Computed values

A Zn–Sn defect pair (Zn_Si–Sn_Si) in Si (charge -1, spin 1/2, about C3v symmetry, nucleus: Si with 1 Zn at 2.33 Å and 3 Si at 2.33 to 2.35 Å, 3.83 Å from the atom with the most spin, mean of 3 alike) was studied in HSE06, where its spin density integrated over the atom's Voronoi cell equals 0.030 electrons, its s contribution to the site's PAW-sphere spin magnetisation equals 0.001 electrons, its PAW-sphere p spin population of the atom equals 0.010 electrons and its d-projected spin magnetization within the atom's PAW sphere equals 0.002 electrons.
Within PBEsol on HSE06 geometries, an O–H defect pair (O_i–H_i) in β-Si3N4 (charge 0, spin 1/2, about C1 symmetry, nucleus: Si with 4 N at 1.73 to 1.74 Å, 2.96 Å from the atom with the most spin) (remark: this charge is never the stable one) is found to have a spin density integrated over the atom's Voronoi cell of 0.000 electrons.
Within r2SCAN on HSE06 geometries, a vacancy–P defect pair (v_C–P_C) in 4H-SiC (4H polytype, charge 0, spin 1/2, on the hexagonal site of C and the quasi-cubic site of C, about Cs symmetry, nucleus: C with 4 Si at 1.87 to 1.95 Å, 3.58 Å from the atom with the most spin, mean of 2 alike) (remark: this charge is never the stable one) is found to have a spin density integrated over the atom's Voronoi cell of 0.033 electrons.
A N–N defect pair (N_i–N_i) in monoclinic HfO2 in No. 14 (charge -1, spin 1/2, about Ci symmetry, nucleus: Hf with 7 O at 2.09 to 2.35 Å and 2 N at 2.12 to 2.82 Å, 2.12 Å from the atom with the most spin, mean of 2 alike) was studied in PBEsol on HSE06 geometries, where its spin density integrated over the atom's Voronoi cell equals 0.074 electrons.
Within r2SCAN on HSE06 geometries, a gallium–arsenic divacancy (v_Ga–v_As) in GaAs (charge -1, spin 1/2, about Cs symmetry, nucleus: Ga with 4 As at 2.45 to 2.47 Å, 4.07 Å from the atom with the most spin) (remark: this charge is never the stable one) is found to have a spin density integrated over the atom's Voronoi cell of 0.021 electrons.
Sc at the Si position (Sc_Si) in α-quartz SiO2 (charge +1, spin 1, about C1 symmetry, nucleus: Si with 4 O at 1.59 to 1.67 Å, 3.96 Å from the atom with the most spin) was studied in r2SCAN on HSE06 geometries (remark: a lower, rearranged state exists), where its spin density integrated over the atom's Voronoi cell equals -0.011 electrons.